Relaxed structures from a DFT study of the reaction SiH4(g) → SiH3* + H* (dissociative adsorption; SiH3 goes to the Sn atom and H to the Ge atom) at neighbouring atoms of two dimers in one row (bare Ge and bare Sn) on clean Ge(001)-2×1

They can include metastable forms and reference structures, such as a clean host or a free molecule. Learned potentials proposed many of the starting structures, and made any amorphous part.

A slab (Ge111H36SiSn), relaxed in r2SCAN+rVV10 with the first 64 atoms held:
149
Lattice="16.001 0 0 0 16.001 0 0 0 25" pbc="T T F"
H 2 0.829 6
H 6 0.829 6
H 10.001 0.829 6
H 14.001 0.829 6
H 2 3.171 6
H 6 3.171 6
H 10.001 3.171 6
H 14.001 3.171 6
H 2 4.829 6
H 6 4.829 6
H 10.001 4.829 6
H 14.001 4.829 6
H 2 7.171 6
H 6 7.171 6
H 10.001 7.171 6
H 14.001 7.171 6
H 2 8.83 6
H 6 8.83 6
H 10.001 8.83 6
H 14.001 8.83 6
H 2 11.172 6
H 6 11.172 6
H 10.001 11.172 6
H 14.001 11.172 6
H 2 12.83 6
H 6 12.83 6
H 10.001 12.83 6
H 14.001 12.83 6
H 2 15.172 6
H 6 15.172 6
H 10.001 15.172 6
H 14.001 15.172 6
Ge 2 2 7
Ge 6 2 7
Ge 10.001 2 7
Ge 14.001 2 7
Ge 2 6 7
Ge 6 6 7
Ge 10.001 6 7
Ge 14.001 6 7
Ge 2 10.001 7
Ge 6 10.001 7
Ge 10.001 10.001 7
Ge 14.001 10.001 7
Ge 2 14.001 7
Ge 6 14.001 7
Ge 10.001 14.001 7
Ge 14.001 14.001 7
Ge 0 2 8.414
Ge 4 2 8.414
Ge 8.001 2 8.414
Ge 12.001 2 8.414
Ge 0 6 8.414
Ge 4 6 8.414
Ge 8.001 6 8.414
Ge 12.001 6 8.414
Ge 0 10.001 8.414
Ge 4 10.001 8.414
Ge 8.001 10.001 8.414
Ge 12.001 10.001 8.414
Ge 0 14.001 8.414
Ge 4 14.001 8.414
Ge 8.001 14.001 8.414
Ge 12.001 14.001 8.414
Ge 4.04 0.001 9.815
Ge 12.038 0 9.831
Ge 15.969 0.003 9.829
Ge 4.031 4 9.831
Ge 7.967 4.001 9.833
Ge 12.047 4 9.815
Ge 15.959 4 9.817
Ge 4.039 8 9.814
Ge 7.961 8.002 9.819
Ge 12.037 7.999 9.831
Ge 15.967 7.998 9.827
Ge 4.035 12.001 9.835
Ge 7.969 12.002 9.834
Ge 12.038 12.001 9.823
Ge 15.956 12.001 9.814
Ge 7.961 15.999 9.82
Ge 2.014 0.001 11.144
Ge 1.983 3.999 11.148
Ge 10.022 4.001 11.14
Ge 2.011 7.996 11.14
Ge 9.99 8.002 11.148
Ge 1.98 12 11.141
Ge 9.992 15.999 11.148
Ge 10.012 12.001 11.16
Ge 5.997 0.004 11.313
Ge 14.007 0.003 11.336
Ge 5.996 4 11.338
Ge 14.003 4 11.32
Ge 5.997 7.997 11.313
Ge 14.005 7.997 11.335
Ge 6.006 12.001 11.345
Ge 14 12.001 11.319
Ge 2.002 1.999 12.538
Ge 10.005 2.003 12.529
Ge 2.002 6.001 12.535
Ge 10.004 5.998 12.532
Ge 1.995 9.994 12.519
Ge 2.001 14.002 12.527
Ge 9.993 9.995 12.551
Ge 9.994 14.006 12.553
Ge 5.998 1.996 12.788
Ge 14.004 2.006 12.79
Ge 5.997 6.005 12.788
Ge 14.005 5.995 12.79
Ge 5.992 9.986 12.787
Ge 14.006 10 12.783
Ge 5.993 14.017 12.788
Ge 14.009 14.001 12.784
Ge 3.916 1.866 14.133
Ge 8.089 1.889 14.117
Ge 0.089 2.13 14.131
Ge 11.916 2.132 14.124
Ge 0.09 5.869 14.13
Ge 11.917 5.871 14.125
Ge 3.914 6.136 14.132
Ge 8.086 6.112 14.118
Ge 8.07 9.779 14.118
Ge 3.891 9.864 14.092
Ge 0.091 10.139 14.123
Ge 11.929 10.133 14.138
Ge 0.093 13.86 14.127
Ge 11.933 13.871 14.138
Ge 3.898 14.138 14.107
Ge 8.07 14.222 14.119
Ge 11.016 0.003 14.914
Ge 3.021 4.001 14.918
Ge 8.989 4 14.901
Ge 0.985 8.005 14.907
Ge 11.015 7.999 14.916
Ge 0.985 15.996 14.91
Ge 3.049 12 14.973
Sn 9.032 12.001 15.115
Ge 8.624 0.051 15.74
Ge 0.63 4 15.742
Ge 11.376 4.002 15.74
Ge 8.623 7.95 15.742
Ge 3.373 8.019 15.731
Ge 3.374 15.99 15.738
Ge 0.609 11.997 15.766
Ge 11.659 12.002 15.824
H 5.915 10.676 16.77
H 3.854 11.95 16.898
H 5.977 13.115 16.911
Si 5.297 11.881 17.367
H 5.261 11.797 18.844
